{"formula": "BaSr2Ti3O9", "sg": "P4/mmm", "case": "+3% (100) biaxial strain", "xc": "PBEsol", "remark": "without LO-TO splitting", "top optical phonon [cm-1]": 677}
{"formula": "Nb3Co4Ge4", "sg": "Immm", "xc": "PBEsol", "energy of formation [eV/atom]": -0.43}